According to N12, Ga₄TeS₃ [Pm] (P1 ordering, 39% unlike pairs) (remark: doubtful: it includes the strain energy of another functional's geometry) has a ΔE relative to the Cm configuration of 0.808 meV/atom.
At the DFT (LDA) level, Ga₂Al₂N₂PAs [Amm2] (Amm2 ordering, 50% unlike pairs) (remark: doubtful: it includes the strain energy of another functional's geometry) shows a ΔE relative to the Cm configuration of 1.007 meV/atom.